At the r2SCAN+rVV10 level, Hf2Nb4CN5 in P3m1 shows a N(E) within ~0.4 eV of E<sub>F</sub> of 0.361 states/eV per atom. According to optB88-vdW, Hf2TiAu9 in P-3m1 has a N(E) within ~0.4 eV of E<sub>F</sub> of 1.058 states/eV per atom, a spin polarisation near the Fermi level of 18.32 % and a maximum local spin moment of 1.369 Bohr magnetons.